DFT results

a-HfO<sub>2</sub> (6.7 OH/nm²), reaction C7H18NO3Si* + H* → C7H19NO3Si at a full inhibitor layer of (3-aminopropyl)triethoxysilane (bound by APTES + H* → SiC7H18NO2* + C2H6O; 1.7 per nm²), 1.19 nm² periodic slab model by transition-state theory on ωB97M-V//r2SCAN+rVV10 (remark: r2SCAN+rVV10 missed its lab check on layers' densities and losses; one patch of a glass that a learned potential made; the reference surface relaxed to a lower form) -> Arrhenius activation energy of the forward reaction at 250 °C 1.39 eV, log10 k<sub>fwd</sub> (k<sub>fwd</sub> in s⁻¹) at 250 °C -0.1, log k<sub>b</sub> (base 10, backward reaction, s⁻¹) at 250 °C 11.9, −k<sub>B</sub> d ln k<sub>des</sub>/d(1/T) of the gaseous product at 250 °C 2.95 eV, log10 of the first-order rate constant for desorption of the gaseous product in s⁻¹ at 250 °C -6.0
clean W(110) surface, reaction MoF6 → MoF5* + F* at a full inhibitor layer of ethanol (bound by EtOH → C2H5O* + ½ H2; 6.7 per nm²), less one molecule per cell,, 1.48 nm² periodic slab model by r2SCAN+rVV10 (remark: not checked against measurements; from a constrained structure, not a true saddle; the inhibitors move aside, over an unknown barrier; the reference layer relaxed to a lower form; the top may be a constrained point on the way into the layer) -> TS energy relative to separated reactants -1.25 eV, ΔE‡ shift of the TS level by the inhibitor (inhibited − uninhibited, best site on each) 2.00 eV
methylated amorphous SiO<sub>2</sub> with 2.8 Si-CH<sub>3</sub>/nm² and 1.4 OH/nm² (model of SiOCH), dimethylamine adsorbed on a full inhibitor layer of (dimethylamino)trimethylsilane (bound by SiMe3(NMe2) + H* → SiC3H9* + C2H7N; 0.7 per nm²), 1.45 nm² periodic slab model by transition-state theory on r2SCAN+rVV10 (remark: this method missed its lab check on layers' densities and losses; one patch of a glass that a learned potential made; the slab may have a lower form) -> lg(k<sub>des</sub>/s⁻¹), molecular desorption, T = 150 °C 12.7
amorphous WO<sub>3</sub> with an OH density of 4.1 nm⁻², as a model of native W oxide, reaction C5H13O2Si* + H* → C3H8 + C2H6O2Si* at a full inhibitor layer of trimethoxy(propyl)silane (bound by Si(nPr)(OMe)3 + H* → SiC5H13O2* + CH4O; 2.0 per nm²), 1.46 nm² periodic slab model by transition-state theory on optB88-vdW//r2SCAN+rVV10 (remark: r2SCAN+rVV10 missed its lab check on layers' densities and losses; a higher saddle may lie on the way; a lower path may exist; one patch of a glass that a learned potential made; with estimated vibrations) -> log10 k<sub>fwd</sub> (k<sub>fwd</sub> in s⁻¹) at 250 °C -6.7
hydroxylated monoclinic ZrO2(-111), with 4.5 bridging OH per nm², carrying the product of Ru(dmbd)(CO)3 → Ru(dmbd)(CO)2* + CO, reaction Ru(dmbd)(CO)2* + H2 → Ru(dmbd)(CO)(H2)* + CO, 1.33 nm² periodic slab model by r2SCAN+rVV10 -> Ru–H separation at the saddle point for the bond that forms 2.28 Å, d<sub>TS</sub>(Ru–C) of the bond cleaved in the reaction 2.44 Å, lower bound on the imaginary frequency along the reaction coordinate at the transition state 227 cm-1
clean Mo(110) surface, reaction [C4H9S]* + Al(iBu)3 → iBu* + [C4H9S]Al(iBu)2 (Al(iBu)3 = triisobutylaluminium) at a full inhibitor layer of butanethiol (bound by BuSH → C4H9S* + ½ H2; 5.9 per nm²), less one molecule per cell,, at a gas pressure of 10 Pa, in a 1.54 nm² simulation cell by transition-state theory on rev-vdW-DF2//r2SCAN+rVV10 (remark: not checked against measurements; a structure isn't fully relaxed; from a constrained structure, not a true saddle; with estimated vibrations) -> base-10 logarithm of the unimolecular rate constant from the adsorbed state in s⁻¹ at 250 °C -30.1
bare TiN(100), tricarbonyl(cycloheptatriene)molybdenum adsorbed on a full inhibitor layer of trimethoxy(propyl)silane (bound by Si(nPr)(OMe)3 → SiC5H13O2* + CH3O*; 1.7 per nm²), 1.78 nm² cell by r2SCAN+rVV10 (remark: not checked against measurements) -> molecular adsorption energy, E(surface + molecule) − E(surface) − E(molecule) -1.08 eV
clean Ru(0001) surface, reaction RuCp2 → C10H9Ru* + H* (by C-H scission; RuCp2 = bis(cyclopentadienyl)ruthenium) at a full inhibitor layer of ethanol (bound by EtOH → C2H5O* + ½ H2; 5.7 per nm²), at a gas pressure of 10 Pa, in a 1.57 nm² simulation cell by transition-state theory on optB88-vdW//r2SCAN+rVV10 (remark: not checked against measurements; an unconfirmed saddle; the inhibitors move aside, over an unknown barrier; with estimated vibrations) -> Arrhenius parameter E<sub>a</sub> for the rate constant from the adsorbed state at 250 °C 1.26 eV, base-10 logarithm of the unimolecular rate constant from the adsorbed state in s⁻¹ at 250 °C -0.1
clean Cu(111) surface, HfCl4 adsorbed on a full inhibitor layer of butyltrihydroxysilane (bound by Si(nBu)(OH)3 → SiC4H11O3* + ½ H2; 5.4 per nm²), at a gas pressure of 10 Pa, in a 1.48 nm² simulation cell by transition-state theory on rev-vdW-DF2//r2SCAN+rVV10 (remark: not checked against measurements; the reference layer relaxed to a lower form; with estimated vibrations) -> log10 of the equilibrium site occupancy (fraction of sites) by the intact molecule at 250 °C, neglecting reactions -11.3
clean Ta(110) surface, reaction Ru(EtCp)2 → Ru(EtCp)* + EtCp* (Ru(EtCp)2 = bis(ethylcyclopentadienyl)ruthenium), at a gas pressure of 10 Pa, in a 1.23 nm² simulation cell by transition-state theory on rev-vdW-DF2//r2SCAN+rVV10 (remark: this method missed its lab check on sticking probabilities; a higher saddle may lie on the way) -> log k<sub>b</sub> (base 10, backward reaction, s⁻¹) at 250 °C -1.0, log10 of the reaction probability at 250 °C 0.0
bare cubic-phase TaN(100) with a distortion, reaction Ru(chd)(CO)3 → RuC9H8O3* (in which its C bonds to the surface's N; Ru(chd)(CO)3 = tricarbonyl(1,3-cyclohexadiene)ruthenium), at a gas pressure of 10 Pa, in a 1.54 nm² simulation cell by transition-state theory on optB88-vdW//r2SCAN+rVV10 (remark: r2SCAN+rVV10 missed its lab check on sticking probabilities; a structure isn't fully relaxed; its electronic state is in doubt; the ideal slab's distortion is peculiar to this cell; with estimated vibrations) -> base-10 logarithm of the unimolecular rate constant from the adsorbed state in s⁻¹ at 250 °C 2.0
bare noncrystalline Al<sub>2</sub>O<sub>3</sub>, reaction [C6H5N]H* + Ru(EtCp)2 → [C6H5N]Ru(EtCp)* + EtCpH (Ru(EtCp)2 = bis(ethylcyclopentadienyl)ruthenium) at a full inhibitor layer of aniline (bound by aniline → C6H6N* + H*; 2.7 per nm²), 1.11 nm² periodic slab model by rev-vdW-DF2//r2SCAN+rVV10 (remark: not checked against measurements; one patch of a glass that a learned potential made) -> adsorbed-product state energy with respect to the isolated reactants 1.22 eV
Si<sub>0.5</sub>Ge<sub>0.5</sub>(100)-(2×1):H (1 H per dimer atom), reaction Si-H* + MoF6 → Si-F* + MoHF5, 1.22 nm² periodic slab model by rev-vdW-DF2//r2SCAN+rVV10 (remark: not checked against measurements; one random arrangement of the alloy) -> adsorbed-product state energy with respect to the isolated reactants -0.06 eV, overall energy change of reaction from isolated reactants to isolated products 0.30 eV, desorption energy E<sub>des</sub> of the gas-phase product 0.36 eV
Si(100)-(2×1), with one NH2 and one H on each dimer, and every NH2 on the same side of the row, reaction Si-H* + MoCl5 → Si-Cl* + MoHCl4 at a full inhibitor layer of butanethiol (bound by BuSH + NH2* → C4H9S* + NH3; 3.4 per nm²), less one molecule per cell,, 1.18 nm² cell by HSE06-D3(BJ)//r2SCAN+rVV10 (remark: not checked against measurements; an electron may have moved between the precursor and the surface; its electronic state is in doubt) -> TS energy relative to separated reactants -0.42 eV, E<sub>TS</sub> − E<sub>IS</sub>, with the adsorbed state as initial state (IS) 0.84 eV, ΔE‡ shift of the TS level by the inhibitor (inhibited − uninhibited, best site on each) 0.28 eV